Calculated properties

HSE06 ΔSCF on r2SCAN+rVV10 geometries run on bare monoclinic HfO2(001), surface Hf atom (bonded to 5 O and H, and to 2 C of the adsorbate; 0.8 Å below the adsorbate-free surface's top heavy atom) beside intact adsorbed ZnEt2, coverage 0.95 per nm² (remark: its lab check passed, but had no case like this; the surface is metastable, as it has a lower form; less sure for a transition metal in a compound) finished: ΔBE(Hf 4f7/2) vs. the substrate peak = 0.12 eV